cubic Ba2YTaO6, Pr substitutional on Y, in the growth limit that most favours this defect by r2SCAN with HSE06 band edges (remark: further charges may be stable; The perfect crystal gains by a distortion that a defect or a carrier set off in another calculation, so it is probably unstable at 0 K, and these numbers are for the undistorted form) -> ΔEf(q = 0) with the Fermi energy at the VBM 0.24 eV
rhombohedral Li8PbO6 (space group R-3, rhombohedral), Sm substitutional on Pb, in the growth limit that most favours this defect by r2SCAN with HSE06 band edges (remark: further charges may be stable) -> ΔEf(q = +1) with the Fermi energy at the VBM 2.25 eV, ΔEf(q = 0) with the Fermi energy at the VBM 1.91 eV, ΔEf(q = -1) with the Fermi energy at the VBM 3.38 eV